First-principles data

LaRu2B2 (Fddd) by PBEsol → resistivity at 300 K 64.8 μΩ cm
PdPtTe2O6 (P-1) by mTASK → hole mass (harmonic mean over directions) 1.595 m_e